Ba2 Bi1 Br1 in R-3m by r²SCAN shifted to the HSE06 gap + spin-orbit coupling → refractive index at long wavelengths 2.69, electronic permittivity 7.25, refractive index at 589 nm 2.71, birefringence at long wavelengths 0.014, birefringence at 589 nm 0.685, onset of direct absorption at 1 per μm 1.14 eV
Ac3 O7 Ta1 in Cmcm by r²SCAN shifted to the HSE06 gap → refractive index at long wavelengths 2.01, electronic permittivity 4.05, refractive index at 589 nm 2.05, birefringence at long wavelengths 0.028, birefringence at 589 nm 0.030, Abbe number 38
NpH2Br6 in Pnnm by r²SCAN+rVV10 shifted to the HSE06 gap → refractive index at long wavelengths 1.95, electronic permittivity 3.80, refractive index at 589 nm 2.02, birefringence at long wavelengths 0.222, birefringence at 589 nm 0.250, Abbe number 17
Ga1 La3 O1 S5 in Pnma by r²SCAN shifted to the HSE06 gap → refractive index at long wavelengths 2.49, electronic permittivity 6.22, refractive index at 589 nm 2.65, birefringence at long wavelengths 0.034, birefringence at 589 nm 0.029, onset of direct absorption at 1 per μm 2.64 eV
Cu2In2O5 in P2/c by r²SCAN shifted to the HSE06 gap → refractive index at long wavelengths 2.13, electronic permittivity 4.53, refractive index at 589 nm 2.24, birefringence at long wavelengths 0.129, birefringence at 589 nm 0.166, onset of direct absorption at 1 per μm 2.88 eV
titanium tetrafluoride in I4/mmm by r²SCAN+rVV10 shifted to the HSE06 gap → refractive index at long wavelengths 1.69, electronic permittivity 2.86, refractive index at 589 nm 1.72, birefringence at long wavelengths 0.254, birefringence at 589 nm 0.274, Abbe number 37
Ag1 As1 Ca1 O4 in I-4 by r²SCAN shifted to the HSE06 gap → refractive index at long wavelengths 1.67, electronic permittivity 2.78, refractive index at 589 nm 1.69, birefringence at long wavelengths 0.023, birefringence at 589 nm 0.023, Abbe number 39
Co1 I6 Ti1 in C2/m by r²SCAN+U+rVV10 shifted to the HSE06 gap → refractive index at long wavelengths 2.59, electronic permittivity 6.70, refractive index at 589 nm 3.62, birefringence at long wavelengths 0.210, birefringence at 589 nm 1.111, onset of direct absorption at 1 per μm 1.82 eV
H3 I1 Si1 in P2$_1$/c by r²SCAN+rVV10 shifted to the HSE06 gap → refractive index at long wavelengths 1.84, electronic permittivity 3.39, refractive index at 589 nm 1.89, birefringence at long wavelengths 0.168, birefringence at 589 nm 0.187, Abbe number 27
C$_3$H$_4$KN$_9$O$_3$ in P-1 by r²SCAN+rVV10 shifted to the HSE06 gap → refractive index at long wavelengths 1.70, electronic permittivity 2.90, refractive index at 589 nm 1.74, birefringence at long wavelengths 0.185, birefringence at 589 nm 0.197, Abbe number 28
Cl5 Cs2 S1 W1 in I4mm by r²SCAN+U+rVV10 shifted to the HSE06 gap → refractive index at long wavelengths 2.01, electronic permittivity 4.03, refractive index at 589 nm 2.16, birefringence at long wavelengths 0.273, birefringence at 589 nm 0.453, onset of direct absorption at 1 per μm 2.55 eV
C$_{26}$H$_{30}$N$_4$S$_4$ in P-1 by r²SCAN+rVV10 shifted to the HSE06 gap → refractive index at long wavelengths 1.93, electronic permittivity 3.74, refractive index at 589 nm 2.14, birefringence at long wavelengths 0.565, birefringence at 589 nm 0.958, onset of direct absorption at 1 per μm 2.61 eV
Ba1 Cr3 Cs1 F12 in C2/c by r²SCAN+U shifted to the HSE06 gap → refractive index at long wavelengths 1.52, electronic permittivity 2.32, refractive index at 589 nm 1.53, birefringence at long wavelengths 0.036, birefringence at 589 nm 0.038, Abbe number 66
Cu1 Mg1 O6 Se2 in C2/m by r²SCAN shifted to the HSE06 gap → refractive index at long wavelengths 1.85, electronic permittivity 3.41, refractive index at 589 nm 1.89, birefringence at long wavelengths 0.224, birefringence at 589 nm 0.262, Abbe number 26
Ge1 O6 Os1 Sr1 in C2 by r²SCAN shifted to the HSE06 gap → refractive index at long wavelengths 2.23, electronic permittivity 4.97, refractive index at 589 nm 2.36, birefringence at long wavelengths 0.302, birefringence at 589 nm 0.492, onset of direct absorption at 1 per μm 1.85 eV
C13H12ClN3O3S in P-1 by r²SCAN+rVV10 shifted to the HSE06 gap → refractive index at long wavelengths 1.80, electronic permittivity 3.23, refractive index at 589 nm 1.85, birefringence at long wavelengths 0.192, birefringence at 589 nm 0.215, Abbe number 20
copper(II) hexafluorozirconate in P-1 by r²SCAN shifted to the HSE06 gap → refractive index at long wavelengths 1.46, electronic permittivity 2.14, refractive index at 589 nm 1.47, birefringence at long wavelengths 0.027, birefringence at 589 nm 0.028, Abbe number 82
Cs1 Mg1 Np1 Te3 in Cmcm by r²SCAN+rVV10 shifted to the HSE06 gap → refractive index at long wavelengths 2.41, electronic permittivity 5.82, refractive index at 589 nm 2.81, birefringence at long wavelengths 0.261, birefringence at 589 nm 0.892, onset of direct absorption at 1 per μm 1.91 eV
F4 Mn3 O2 in P4$_2$/mnm by r²SCAN+U shifted to the HSE06 gap → refractive index at long wavelengths 1.84, electronic permittivity 3.40, refractive index at 589 nm 1.93, birefringence at long wavelengths 0.169, birefringence at 589 nm 0.207, Abbe number 10
K4Y3ScS8 in R-3m by r²SCAN+rVV10 shifted to the HSE06 gap → refractive index at long wavelengths 2.17, electronic permittivity 4.73, refractive index at 589 nm 2.28, birefringence at long wavelengths 0.105, birefringence at 589 nm 0.135, Abbe number 14
C$_{16}$H$_{19}$NO$_3$S in P1 by r²SCAN+rVV10 shifted to the HSE06 gap → refractive index at long wavelengths 1.75, electronic permittivity 3.05, refractive index at 589 nm 1.80, birefringence at long wavelengths 0.286, birefringence at 589 nm 0.336, Abbe number 18
NaCl-type copper(I) chloride by r²SCAN shifted to the HSE06 gap → refractive index at long wavelengths 2.20, electronic permittivity 4.84, refractive index at 589 nm 2.26, onset of direct absorption at 1 per μm 4.35 eV, calculated onset above band gap 2.03 eV, onset of direct absorption at 10 per μm 4.81 eV; vs experimental value: CuCl (F-43m): refractive index = 1.93 (at 589 nm, 298 K), electronic permittivity = 3.7
RbKSbF5 in Cmcm by r²SCAN+rVV10 shifted to the HSE06 gap → refractive index at long wavelengths 1.57, electronic permittivity 2.48, refractive index at 589 nm 1.59, birefringence at long wavelengths 0.058, birefringence at 589 nm 0.064, Abbe number 45
CdNiRhF6 in P-31c by r²SCAN+U shifted to the HSE06 gap → refractive index at long wavelengths 1.62, electronic permittivity 2.63, refractive index at 589 nm 1.64, birefringence at long wavelengths 0.047, birefringence at 589 nm 0.047, Abbe number 29